{"compound": "tetragonal UPt2P2", "space_group": "P4/nmm, #129", "method": "MACE-MPA-0 (machine-learned potential)", "lowest zone-centre optic mode frequency (negative when imaginary) [1/cm]": -45.16}